{"formula": "C interstitial defect in the vicinity of the nitrided SiO2/4H-SiC{0001} polar-face interface", "case": "2.2 Å into the amorphous SiO2 from interface 2, the C face, (000-1), of 4H-SiC against nitrided SiO2, bonded to 1 O + 1 Si at charge +2, bonded to 1 O + 2 Si at charge -2", "xc": "HISS", "remark": "one site in one model; shallow levels aren't counted; includes a wider rearrangement of the stack; its rebonding leaves an atom further out short of a bond; the defect moves or rebonds away from this site", "stable charge with the Fermi level at the VBM of 4H-SiC [e]": 2, "stable charge with the Fermi level at the CBM of 4H-SiC [e]": -2}
{"formula": "V_Si near the interface of Al2O3 on the 4H polytype of SiC, (0001) face", "case": "4H-SiC (0001) (Si face) against Al2O3, interface 1, 0.8 Å deep on the 4H-SiC side, C_3O_1 site", "xc": "HISS", "remark": "one site in one model; shallow levels aren't counted; the defect moves or rebonds away from this site", "stable charge with the Fermi level at the VBM of 4H-SiC [e]": 2, "stable charge with the Fermi level at the CBM of 4H-SiC [e]": -4}